crystal & case & functional & remark & thermochemical threshold at 0 K [eV] \\
\hline
the gas-phase dissociative electron attachment e⁻ + GeCl(OEt) → Ge(OEt) + Cl⁻ & - & r2SCAN-D4//ωB97X-D3(BJ) & not checked against measurements & 0.76 \\
the gas-phase dissociative ionization e⁻ + SiBr(NMe2)3 → Si(NMe2)3 + Br⁺ + 2 e⁻ & - & B2GP-PLYP-D3(BJ)//ωB97X-D3(BJ) & not checked against measurements & 16.03 \\
the gas-phase dissociative electron attachment e⁻ + SnBr4 → SnBr3⁻ + Br & - & PBE0-D3(BJ)//ωB97X-D3(BJ) & not checked against measurements & -1.01 \\
gas-phase dissociative ionization e⁻ + SnMeF → SnF + CH3⁺ + 2 e⁻ & - & PBE0-D3(BJ)//ωB97X-D3(BJ) & not checked against measurements & 12.36 \\
the gas-phase dissociative electron attachment e⁻ + SiCpCl2 → SiCl2 + Cp⁻ & - & B2GP-PLYP-D3(BJ)//ωB97X-D3(BJ) & not checked against measurements & -0.46 \\
electron-induced cleavage of a free SiOF(OH) molecule into neutral SiOF, the OH⁺ fragment ion and 2 outgoing electrons & - & B2GP-PLYP-D3(BJ)//ωB97X-D3(BJ) & not checked against measurements & 18.21 \\
the gas-phase dissociative ionization e⁻ + TaF5(OMe2) → TaF5 + Me2O⁺ + 2 e⁻ & - & ωB97M-V//ωB97X-D3(BJ) & not checked against measurements & 10.88 \\
electron-impact cracking of NbF$_{5}$(NH$_{3}$) gas to NbF$_{4}$(NH$_{3}$)⁺ + F + 2e⁻ & - & r2SCAN-D4//ωB97X-D3(BJ) & not checked against measurements & 12.60 \\
the gas-phase dissociative electron attachment e⁻ + SnF3Cl → SnF2Cl + F⁻ & - & PBE0-D3(BJ)//ωB97X-D3(BJ) & not checked against measurements & 1.18 \\
gas-phase dissociative electron attachment e⁻ + SiF3(dmae) → SiF2(dmae) + F⁻ & dmae: 2-dimethylaminoethoxo & r2SCAN-D4//ωB97X-D3(BJ) & not checked against measurements & 3.37 \\
gas-phase dissociative ionization e⁻ + TiMe3 → TiMe2 + CH3⁺ + 2 e⁻ & - & CCSD(T)//ωB97X-D3(BJ) & not checked against measurements & 12.68 \\
electron-induced cleavage of a free Ni(CO)$_{3}$(PH$_{3}$) molecule into neutral Ni(CO)$_{3}$, the PH$_{3}$⁺ fragment ion and 2 outgoing electrons & - & r2SCAN-D4//ωB97X-D3(BJ) & not checked against measurements & 10.80 \\
the gas-phase dissociative electron attachment e⁻ + MgEt(OH) → MgEt + OH⁻ & - & CCSD(T)//ωB97X-D3(BJ) & not checked against measurements & 3.03 \\
loss of Cl⁻ from GaCl$_{2}$(OSiH$_{3}$) on gas-phase electron attachment to leave neutral GaCl(OSiH$_{3}$) & - & ωB97M-V//ωB97X-D3(BJ) & not checked against measurements & 0.58 \\
the gas-phase ion-pair formation e⁻ + PH2(OH) → PH2⁺ + OH⁻ + e⁻ & - & r2SCAN-D4//ωB97X-D3(BJ) & not checked against measurements & 12.12 \\
electron-impact cracking of SnFBr$_{2}$ gas to SnBr$_{2}$⁺ + F + 2e⁻ & - & CCSD(T)//ωB97X-D3(BJ) & not checked against measurements & 12.51 \\
gas-phase ion-pair formation e⁻ + HfCl2(NEt2) → HfCl(NEt2)⁺ (rearranged) + Cl⁻ + e⁻ & - & PBE0-D3(BJ)//ωB97X-D3(BJ) & not checked against measurements & 7.70 \\
electron-induced cleavage of a free CoH(CO)$_{2}$ molecule into neutral CoH(CO), the CO⁺ fragment ion and 2 outgoing electrons & - & PBE0-D3(BJ)//ωB97X-D3(BJ) & not checked against measurements & 14.97 \\
gas-phase dissociative ionization e⁻ + CoCl2(tmeda) → CoCl(tmeda) + Cl⁺ + 2 e⁻ & tmeda: tetramethylethylenediamine & r2SCAN-D4//ωB97X-D3(BJ) & not checked against measurements & 17.25 \\
gas-phase dissociative electron attachment e⁻ + SiH2Et2 → SiH2Et⁻ + C2H5 & - & PBE0-D3(BJ)//ωB97X-D3(BJ) & not checked against measurements & 2.37 \\
the gas-phase ion-pair formation e⁻ + SnMe3(vinyl) → SnMe3⁺ + C2H3⁻ + e⁻ & - & CCSD(T)//ωB97X-D3(BJ) & not checked against measurements & 9.06 \\
gas-phase ion-pair dissociation e⁻ + C$_{6}$F$_{6}$ → C$_{6}$F$_{5}$⁺ + F⁻ + e⁻ & parent molecule: hexafluorobenzene & PBE0-D3(BJ)//ωB97X-D3(BJ) & not checked against measurements; a ground state's spin is unsure & 11.45 \\
gas-phase dissociative electron attachment e⁻ + MoCl3(OMe) → MoCl2(OMe) + Cl⁻ & - & ωB97M-V//ωB97X-D3(BJ) & not checked against measurements & -0.26 \\
SiBrI$_{2}$ + Cl⁺ + 2e⁻ channel in the electron ionization of gas-phase SiClBrI$_{2}$ & - & CCSD(T)//ωB97X-D3(BJ) & not checked against measurements & 17.24 \\